Simulation summary

crystal & space group & system & method & remark & result \\
\hline
Ta$_{4}$SnC$_{2}$P & P-6m2 & (11-20) surface plane, film thickness 4.9 Å & PET-MAD-S 1.6 (machine-learned potential) & - & surface energy 2.44 J/m2 \\
GaAl$_{7}$Sb$_{4}$As$_{4}$ & Pmm2 & - & SevenNet-l3i5 (machine-learned potential) & - & energy of mixing from GaAl7As8 and GaAl7Sb8 in the Pmm2 structure 36.53 meV/atom \\
HgTl & Pm-3m & (110) surface plane, film thickness 13.3 Å & HSE06 & - & calculated band gap 0.00 eV \\
MnFe2Ni2 & P4/mmm & - & MACE-MPA-0 (machine-learned potential) & doubtful: it relaxed to a cell whose proportions differ from the given one's by over 8% & volume 11.4 Å³/atom \\
SrO$_{3}$ & Aea2 & (100) surface plane, film thickness 11.7 Å & EV93 & - & ionization potential 3.58 eV \\
LaNdAl$_{2}$O$_{2}$Se$_{4}$ & Cm & - & MACE-MPA-0 (machine-learned potential) & - & bulk modulus 84 GPa \\
L12 PtCu$_{3}$ & - & Zr at the Pt position, 1-in-8 replacement & MACE-MPA-0 (machine-learned potential) & - & substitution energy 0.54 eV \\
Ra$_{2}$ZnBi$_{2}$ & C2/c & neutral vacancy on the Bi sublattice, 30-atom cell, μ$_{i}$ = μ$_{i}$(pure element) & r²SCAN+rVV10+SOC & doubtful: it includes the strain energy of another functional's geometry & formation energy 2.66 eV \\
W3MoN4 & Pmn21 & neutral Mo vacancy, 32-atom cell, from the pure elements & PET-MAD-S 1.6 (machine-learned potential) & - & formation energy -2.11 eV \\
zinc-blende BeS & F-43m & Mn substituting for Be, 1 in 27 & PBEsol & - & net spin moment of the cell 5 μB; largest spin moment on one atom 3.936 μB \\
In3GaAs4 & Cm & - & r2SCAN & - & lattice constant a 7.351 Å; lattice constant b 4.244 Å; lattice constant c 27.88 Å \\
MnRh$_{5}$Cu$_{2}$ & I4/mmm & neutral Rh on the Mn site, 32-atom cell, μ$_{i}$ = μ$_{i}$(pure element) & r2SCAN & - & formation energy 0.76 eV \\